According to r2SCAN, Ge_Bi (next to 6 Hf) in ordered Hf1.5Ti0.5BiP (P3m1, No. 156) (substituted fraction x = 1/8) has a density of states N(E) averaged over approximately EF ± 0.4 eV of 0.398 states/eV per atom.

According to WC, RuWGe2 (Fm-3m, No. 225) has a density of states N(E) averaged over approximately EF ± 0.4 eV of 1.089 states/eV per atom.

At the r2SCAN level, LiLaPd (P-62m) shows a density of states N(E) averaged over approximately EF ± 0.4 eV of 0.528 states/eV per atom.

According to TM, Hf substituting for Nb in NbW7 (P4/mmm) (1 in 4) has a density of states N(E) averaged over approximately EF ± 0.4 eV of 0.397 states/eV per atom.

According to HSE06, a neutral Ca vacancy (next to 12 Ag, 3 Ca and 1 Ga) in Ca3Ag8Ga (Cm) (36-atom cell) has a density of states N(E) averaged over approximately EF ± 0.4 eV of 0.350 states/eV per atom.

According to PBEsol, a neutral Mg-on-Ba antisite in BaMg2Ag4Zn (R-3m) (32-atom cell) has a density of states N(E) averaged over approximately EF ± 0.4 eV of 0.402 states/eV per atom.

At the r2SCAN level, Ga3Ag2Ba (P6/mmm, No. 191) shows a density of states N(E) averaged over approximately EF ± 0.4 eV of 0.364 states/eV per atom, a shear modulus (VRH average) of 30.80 GPa, an E_VRH of 79.29 GPa, an elastic tensor component C11 of 91.89 GPa, an elastic tensor component C12 of 44.27 GPa and an elastic tensor component C13 of 41.31 GPa.

According to PBEsol, V_Zn[0] in ZnNi2Mn (Fm-3m, No. 225) (32-site supercell) has a density of states N(E) averaged over approximately EF ± 0.4 eV of 0.600 states/eV per atom, an electron spin polarization in an energy window around EF of -16.85 %, a net magnetic moment of the simulation cell (spin only) of 34.78 μ_B and a maximum atom-resolved spin moment of 3.376 μ_B.